With MS0, we obtain for the (11$\bar{2}$0) surface of SrAg$_2$SeTe (P3m1, #156) (4.5 Å slab) (remark: doubtful: it includes the strain energy of another functional's geometry) a surface energy γ of 0.32 J m⁻².
Calculations on Y$_5$RhAu$_4$ (P4/mmm, #123) with DFT (r2SCAN) yield a near-Fermi-level density of states (DOS, window half-width ≈ 0.4 eV) of 0.592 states/eV per atom.
With DFT (r2SCAN), we obtain for MoCo$_6$Al (P$\bar{6}$m2, #187) (remark: doubtful) a near-Fermi-level density of states (DOS, window half-width ≈ 0.4 eV) of 0.891 states/eV per atom, a spin polarisation in the vicinity of the Fermi level of -46.32 % and a largest local spin magnetic moment μ$_{spin}$ of 1.322 μ_B.
Calculations on a (101) film of Ta5W4Zn (about 13 Å thick ({510} on the underlying cubic axes), with V for the outermost Ta) with HISS yield a computed band-gap energy of 0.00 eV.
With r2SCAN+D3(BJ)-ATM, we obtain for Ba$_4$MgZn$_3$Ge$_4$ (Imm2, #44) a computed band-gap energy of 0.00 eV.
With DFT (PBEsol), we obtain for the (100) surface of NbNiSi (P4/nmm, #129) (7.1 Å slab) a computed band-gap energy of 0.00 eV.
With SevenNet-l3i5 (machine-learned potential), we obtain for Mn3Sb2 (R-3m) an E$_{form}$ of -0.05 eV per atom.
With optPBE-vdW, we obtain for a neutral Cu vacancy defect ($\mathrm{Vac_{Cu}}$) in YCuSi (P4/nmm, #129) (24-atom supercell, referenced to the pure elements) (remark: doubtful: it includes the strain energy of another functional's geometry) a defect formation energy of 0.93 eV.
With DFT (r2SCAN), we obtain for substitutional Ni on the Pd site ($\mathrm{Ni_{Pd}}$) in La$_2$PdGe$_2$ (C2/m, #12) (on 1 of 6 sublattice sites) a near-Fermi-level density of states (DOS, window half-width ≈ 0.4 eV) of 0.561 states/eV per atom.
With PBEsol+DMFT, we obtain for substitutional Fe on the Ge site ($\mathrm{Fe_{Ge}}$) in chalcopyrite cadmium germanium phosphide (on 1 of 8 sublattice sites) a largest local d moment surviving at long times in the paramagnet of 0.306 μ_B and a highest instantaneous on-site magnetic moment of the d electrons of 1.628 μ_B.
Calculations on the (100) surface of MgHg$_2$Te$_3$ (Cmc2$_1$, #36) (20.6 Å slab) with DFT (LDA) yield an E$_{vac}$ − E$_{VBM}$ of 5.39 eV.
With AM05, we obtain for Pt$_6$PdAl (P4/mmm, #123) a near-Fermi-level density of states (DOS, window half-width ≈ 0.4 eV) of 0.954 states/eV per atom.
With DFT (LDA), we obtain for the (100) surface of Ti3Ge (Cmcm) (9.0 Å film) a surface energy γ of 2.60 J m⁻².
Calculations on a neutral In vacancy defect ($\mathrm{Vac_{In}}$) (site 4 of 5) in Pd$_2$Ni$_2$AgIn$_5$ (P3m1, #156) (30 atoms/cell) with r2SCAN+rVV10 yield a near-Fermi-level density of states (DOS, window half-width ≈ 0.4 eV) of 0.430 states/eV per atom.
With DFT (r2SCAN), we obtain for the (11-20) surface of Zr2Ti2C3N (R-3m) (4.7 Å film) a surface energy γ of 3.37 J m⁻².
Calculations on Ta$_4$Nb$_2$TiC$_7$ (Cm, #8) with optB88-vdW yield a near-Fermi-level density of states (DOS, window half-width ≈ 0.4 eV) of 0.351 states/eV per atom.
Calculations on a neutral C self-interstitial ($\mathrm{C_{i}}$) in W$_4$C$_3$ (R$\bar{3}$m, #166) (28-atom host supercell, C-rich regime) with SevenNet-l3i5 (machine-learned potential) yield a defect formation energy of 0.33 eV.
With DFT (r2SCAN), we obtain for the (101) surface of NbMoN (P4/nmm) (11.4 Å film) an electron work function of 4.34 eV.
With PET-MAD-S 1.6 (machine-learned potential), we obtain for a strontium substitutional on cesium in Cl4Cs2I2Pd (I4/mmm) (substitution level 1/8) a substitutional energy of -2.13 eV.
Calculations on Ba$_2$SnBi$_2$ (Immm, #71) with SevenNet-0 (machine-learned potential) yield a bulk modulus of 29 GPa.
Calculations on Sm2CN2O2 (P-3m1) with hybrid DFT (HSE06) yield a largest local spin magnetic moment μ$_{spin}$ of 4.878 μ_B.
Calculations on Sr$_3$Mg$_2$Cd$_2$La (I4mm, #107) with DFT (r2SCAN) yield a near-Fermi-level density of states (DOS, window half-width ≈ 0.4 eV) of 0.835 states/eV per atom and a ΔE$_{mix}$ vs. P4/mmm Sr$_3$Mg$_4$La and P4/mmm Sr$_3$Cd$_4$La of 10.22 meV atom⁻¹.
With DFT (PBEsol), we obtain for substitutional Mn on the vanadium site ($\mathrm{Mn_{V}}$) in 211 MAX phase vanadium aluminum carbide (on 1 of 16 sublattice sites) a substitutional energy of 0.88 eV.
With HISS, we obtain for substitutional Ca on the K site ($\mathrm{Ca_{K}}$) (12-fold site) in potassium μ-oxo-bis(pentachlororuthenate(IV)) (K$_4$Ru$_2$OCl$_{10}$) (I4/mmm, #139) (with 12.5% calcium) a total spin magnetic moment of the cell of 1 μ_B and a largest local spin magnetic moment μ$_{spin}$ of 1.160 μ_B.
Calculations on a neutral Ti vacancy defect ($\mathrm{Vac_{Ti}}$) in Hf$_3$NbTi$_2$C$_6$ (C2/m, #12) (24-atom supercell, referenced to the pure elements) with hybrid DFT (HSE06) (remark: doubtful: it includes the strain energy of another functional's geometry) yield a defect formation energy of 9.95 eV.
With DD-PBE0, we obtain for KLiTe (P4/nmm) a computed band-gap energy of 3.88 eV.
Calculations on V$_2$MoFe (Fm$\bar{3}$m, #225) with PET-OMat-S (machine-learned potential) (remark: without LO-TO splitting) yield a highest phonon wavenumber at q = 0 (without LO–TO splitting) of 260 1/cm.
Calculations on the (11-20) surface of SrCa2N2 (P-3m1) (5.9 Å film) with hybrid DFT (HSE06) yield a computed minimum direct band gap of 1.191 eV.
With OFR2, we obtain for a (110) slab of TiTaMn (about 11 Å thick, with hafnium in place of the outermost manganese) a near-Fermi-level density of states (DOS, window half-width ≈ 0.2 eV) of 0.954 states/eV per atom.
Measurements on undoped ZrS3 (monoclinic, P21/m) find an optical gap of 2.17 eV (single crystal, optical transmission). With HSE06+D3(BJ), we obtain for substitutional Ca on the Zr site ($\mathrm{Ca_{Zr}}$) in zirconium trisulfide (ZrS$_3$) (P2$_1$/m, #11) (on 1 of 8 sublattice sites) a computed widest DOS gap near the Fermi level E$_F$ of 1.071 eV, a computed energy separation between the highest filled and lowest empty states of 0.748 eV, a total spin magnetic moment of the cell of 2 μ_B and a largest local spin magnetic moment μ$_{spin}$ of 0.246 μ_B.
With DFT (r2SCAN), we obtain for TiNiPdSiGe (Imm2, #44) a density of 7.157 g cm⁻³, an average nearest-neighbor distance of 2.400 Å, a mean bond length at the Ni site for 8-fold coordination of 2.526 Å and a mean bond length at the Pd site for 8-fold coordination of 2.518 Å.
With DFT (r2SCAN), we obtain for the (010) surface of Cd$_4$HgS$_4$Se (Cm, #8) (8.3 Å slab) a surface energy γ of 0.38 J m⁻².